Simulation summary

* MgHfN2 (R-3m), (10-10) surface, 5.5 Å film: r2SCAN meta-GGA calculated band gap 0.00 eV
* intermetallic PtAuCuIn (I-4m2): r2SCAN meta-GGA calculated band gap 0.00 eV
* Cu₂ZnGeS₂TeSe (P1): HISS+SOC calculated band gap 1.47 eV
* intermetallic Ta<sub>2</sub>Fe<sub>3</sub>Co(10-10) (P6<sub>3</sub>/mmc), d<sub>slab</sub> = 4.1 Å: HSE03 calculated band gap 0.00 eV